{"formula": "H-covered Si(001)-2×1, strained by +3.0% in its plane", "case": "reaction SiH4(g) + H* → SiH3* + H2(g) (exchange with a surface group; the molecule's Si atom gives one of its own H atoms to the leaving group, and takes the surface's) at a surface Si atom, 2.51 nm² surface cell", "xc": "r2SCAN+rVV10", "Si-Si distance at the transition state (a bond that the reaction forms) [Å]": 3.53, "Si-H distance at the transition state (a bond that the reaction forms) [Å]": 2.64, "H-H distance at the transition state (a bond that the reaction forms) [Å]": 1.15, "Si-H distance at the transition state (a bond that the reaction breaks, shortest of 3) [Å]": 1.50, "Si-H distance at the transition state (a bond that the reaction breaks, longest of 3) [Å]": 1.64, "lower bound on the transition state's imaginary frequency [cm-1]": 1081}
{"formula": "hydrogen-terminated Si(001)-2×1 surface with one germanium atom just beneath the reaction site", "case": "reaction Si3H8(g) + H* → SiH3* + Si2H6(g) (exchange with a surface group; the molecule's Si atom gives one of its own H atoms to the leaving group, and takes the surface's) at a surface Si atom, 2.36 nm² surface cell", "xc": "r2SCAN+rVV10", "Si-Si distance at the transition state (a bond that the reaction forms) [Å]": 3.31, "Si-H distance at the transition state (a bond that the reaction forms, shorter of two) [Å]": 1.59, "Si-H distance at the transition state (a bond that the reaction forms, longer of two) [Å]": 2.09, "Si-Si distance at the transition state (a bond that the reaction breaks) [Å]": 2.92, "Si-H distance at the transition state (a bond that the reaction breaks, shorter of two) [Å]": 1.53, "Si-H distance at the transition state (a bond that the reaction breaks, longer of two) [Å]": 1.72}